Calculations on the band of the N-C stretch of CH2 bonded to C and N (mixed with the N-C stretch of CH3 bonded to N; skeletal bend at Hf bonded to five N; 2 modes per cell) at the reacting site after the step N-H* + Hf(NEtMe)4 → N-Hf(NEtMe)3* + HNEtMe on NH2-terminated α-cristobalite SiO2(101) (4.9 NH2/nm²) (1.6 nm² cell) with r2SCAN+rVV10 (remark: such values missed their lab check in r2SCAN+rVV10; one of several forms of this termination; the product may have lower forms) yield a harmonic frequency ω of the band's lowest-frequency mode of 1169 cm-1, an ω_harm (highest mode of the band) of 1180 cm-1, a band position in the harmonic approximation with the electric vector perpendicular to the surface of 1170 cm-1 and a harmonic vibrational frequency (E ∥ surface) of 1175 cm-1.
Calculations on the reaction Ti(CH3)Cl* → TiCl* + CH3* on Si-terminated C49-TiSi2(021) (axes a < c < b) with optB88-vdW//rev-vdW-DF2 (remark: this method puts whole depositions too far uphill) yield a reaction energy for separately adsorbed reactants and products of -0.76 eV.
Calculations on RuO4 adsorbed on a full inhibitor layer of diethyl sulfide (bound by Et2S → C4H9S* + ½ H2; 2.7 per nm²), less one molecule per cell, on bare copper(111) (1.48 nm² cell) with transition-state theory on rev-vdW-DF2//r2SCAN+rVV10 (remark: not checked against measurements; with estimated vibrations) yield an activation energy for molecular desorption from the Arrhenius equation at 250 °C of 2.94 eV, a log10 of the first-order rate constant for molecular desorption in s⁻¹ at 150 °C of -18.0, a log10 of the first-order rate constant for molecular desorption in s⁻¹ at 250 °C of -11.3 and a log10 of the first-order rate constant for molecular desorption in s⁻¹ at 350 °C of -6.7.
With RPBE//rev-vdW-DF2, we obtain for C2H2(ads) → CHC(ads) + H(ads) on the Ni(111) surface a forward activation barrier from the adsorbed reactant of 1.24 eV and a transition-state energy relative to the gas-phase reactant of -0.75 eV.